Compound & Symmetry & System & Functional & Remark & Result & experimental value \\
\hline
Ca2Li8AsP3 & Pm & - & PET-OMat-S (machine-learned potential) & - & bulk modulus 43 GPa & - \\
Ba2SeTe & P4/mmm & (110) surface, 16.9 Å film & HISS+SOC & - & computed energy band gap 2.5 eV & - \\
KLiCrO$_{4}$ & I$\bar{4}$, #82 & - & PET-MAD-S 1.6 (machine-learned potential) & - & minimum optical phonon frequency ω$_{min}$ at the Γ point (imaginary modes negative) 28.90 1/cm & - \\
Na$_{3}$GaI$_{4}$ & I4/mmm, #139 & (100) surface plane, 12.8 Å film & DFT-HSE06 & - & computed energy band gap 3.3 eV & - \\
GaB$_{4}$As$_{5}$ & Imm2, #44 & - & LAK & doubtful & electron effective mass m* 0.30 m_e & - \\
SrMgAu$_{2}$Ga$_{2}$ & P$\bar{3}$m1, #164 & - & DFT-r2SCAN & - & heat of formation -0.6 eV atom⁻¹ & - \\
stannite CFTS & - & (100) surface plane, 10.8 Å film & DFT-PBEsol & not the ground state & computed energy band gap 0.0 eV & bulk Cu2FeSnS4 (I-42m): band gap 1.5 eV \\
Ti$_{10}$Al$_{3}$Sb$_{3}$ & P$\bar{6}$2m, #189 & Sn$_{Sb}$, 1 in 6 & DFT-HSE06 & - & N(E) within ~0.4 eV of E$_{F}$ 0.486 states/eV per atom & - \\
rock-salt scandium monoselenide & - & Rh$_{Sc}$, 1 in 16 & DFT-PBEsol & doubtful & substitution energy E$_{sub}$ 1.7 eV & - \\
Sc$_{2}$PdCu & P4/mmm, #123 & (110) surface plane, 9.2 Å film & r2SCAN+SOC & - & WF 3.5 eV & - \\
CaBiO$_{2}$I & I4mm, #107 & - & DFT-r2SCAN & - & atomic volume 22 Å^3/atom & - \\
BaCaZn & - & (110) film, about 11 Å thick & HISS & - & computed energy band gap 0.0 eV & - \\
RhPtGe$_{2}$ & Pmn2$_{1}$, #31 & - & r2SCAN+SOC & doubtful: it includes the strain energy of another functional's geometry & heat of formation -0.5 eV atom⁻¹ & - \\
Zr$_{2}$Zn$_{3}$Sn$_{3}$ & Pmmm, #47 & - & DFT (LDA) & - & N(E) within ~0.4 eV of E$_{F}$ 0.465 states/eV per atom & - \\
Y$_{2}$Rh$_{3}$GaGe$_{4}$ & P$\bar{4}$m2, #115 & Cd$_{Ga}$, 1 in 4 & PET-OMat-S (machine-learned potential) & - & substitution energy E$_{sub}$ 0.5 eV & - \\
ordered AtBr$_{0.5}$Cl$_{2.5}$ & Cm, #8 & - & SCAN+rVV10 & doubtful & electron effective mass m* 0.91 m_e & - \\
Sc$_{5}$As$_{3}$ & P6$_{3}$/mcm, #193 & V$_{Sc}^{×}$ (8-fold site), 48-atom cell & DFT-r2SCAN & - & N(E) within ~0.4 eV of E$_{F}$ 0.691 states/eV per atom & - \\
ScFe$_{2}$SnO$_{6}$ & R3, #146 & - & DFT-HSE06 & - & N(E) within ~0.4 eV of E$_{F}$ 0.026 states/eV per atom; spin polarization ratio near the Fermi energy -16.69 %; max. atomic spin moment m$_{s}$ 4.110 Bohr magnetons & - \\
TiPd$_{7}$Cu$_{4}$ & P$\bar{3}$m1, #164 & - & DFT-PBEsol & - & atomic volume 14 Å^3/atom & - \\
Cu$_{2}$Sn & P4/nmm, #129 & Cd$_{Sn}$, 1 in 8 & DFT-PBEsol & doubtful & substitution energy E$_{sub}$ 0.5 eV & - \\
V$_{2}$NAs & P6$_{3}$/mmc, #194 & - & DFT-r2SCAN & - & a 3.079 angstrom; c lattice constant 11.32 angstrom; calculated density 6.815 g/cm3; mean NN distance 2.167 angstrom; closest atom–atom distance 2.037 angstrom & - \\
ordered Mg$_{0.2}$Zn$_{0.8}$Zr & P4/mmm, #123 & (101) surface plane, 13.0 Å film & DFT-PBEsol & - & surface energy per unit area 1.8 J m⁻² & - \\
La$_{2}$LuNiAl$_{3}$Ge$_{2}$ & Amm2, #38 & - & PET-OMat-S (machine-learned potential) & - & heat of formation -0.7 eV atom⁻¹ & - \\
Ti$_{2}$NbVO$_{8}$ & Imm2, #44 & - & DFT-PBEsol & - & N(E) within ~0.4 eV of E$_{F}$ 0.393 states/eV per atom; spin polarization ratio near the Fermi energy 69.58 %; Hill shear modulus 104.0 GPa; Hill Young's modulus E$_{H}$ 270.1 GPa; max. atomic spin moment m$_{s}$ 1.238 Bohr magnetons; VRH Poisson's ratio 0.299 & - \\